- silicon dioxide in Fd-3m, no. 227, +2.4% uniaxial strain parallel to [001]: PBEsol (remark: doubtful) hole conductivity effective mass (directional harmonic mean) 1.375 m_e